DFT results

When polar orthorhombic (Pca2_1) ZrO2, La on 6.25% of cation sites, Ti on 3.12% of cation sites, compensating O vacancies on 1.56% of O sites (stress-free, Zr29La2TiO63 SQS supercell, one configuration) is calculated with r2SCAN+rVV10 (remark: not checked against measurements), the a is 5.291 Å, the b is 5.082 Å and the cell length c is 5.119 Å. When Mg/Ti co-substituted AlN in the layered hexagonal phase, kept flat, with cation-site fractions of 8.33% and 8.33%, respectively (pinned to the wurtzite polymorph's (0001) surface mesh, biaxial in-plane strain of 0%, cation disorder from a single Al40Mg4Ti4N48 SQS) is calculated with r2SCAN+rVV10, the effective coordination of Al atoms is 3.6, the mean bond length around Al is 1.836 Å, the effective coordination of Mg atoms is 4.0, the mean bond length around Mg is 1.966 Å, the effective coordination of Ti atoms is 4.0 and the mean bond length around Ti is 1.899 Å. When the gas-phase reaction Fe(C2H4)(CO)4 → Fe(CO)4 + C2H4 is calculated with PBE0-D3(BJ) (remark: this method missed its lab check; a ground state's spin is unsure), the ΔH_diss(298 K) of the bond is 116.4 kJ mol⁻¹ and the entropy of reaction at 298 K and 1 bar is 192 J/(mol K). When gaseous Co(OMe)2 (name: dimethoxocobalt) is calculated with binary-encounter-Bethe (BEB) theory on Hartree-Fock orbitals with an ωB97M-V threshold (remark: not checked against measurements; Hartree-Fock's electronic state may differ from DFT's), the Maxwellian-averaged ionization rate coefficient at an electron temperature of 2 eV is 2e-16 m³/s, the Maxwellian-averaged ionization rate coefficient at an electron temperature of 3 eV is 1.7e-15 m³/s, the Maxwellian-averaged ionization rate coefficient at an electron temperature of 5 eV is 1.2e-14 m³/s and the Maxwellian-averaged ionization rate coefficient at an electron temperature of 10 eV is 6.9e-14 m³/s.